1. Ti3PtGe4 (space group Pm): PET-OMAD-S (machine-learned potential) minimum optical phonon frequency ω_min at the Γ point (imaginary modes negative) 73.99 1/cm
2. Ba3Zr2S4Te3 (space group I4mm): PET-OMAD-S (machine-learned potential) minimum optical phonon frequency ω_min at the Γ point (imaginary modes negative) 22.29 1/cm
3. HfMoN2 (space group P-6m2), +2% biaxial strain in the (0001) plane: PBEsol minimum optical phonon frequency ω_min at the Γ point (imaginary modes negative) 58.03 1/cm
4. zinc-blende GaSb (space group F-43m), +1.5% biaxial strain in the (110) plane: PET-OMat-S+D3(BJ) (machine-learned potential) minimum optical phonon frequency ω_min at the Γ point (imaginary modes negative) 214.1 1/cm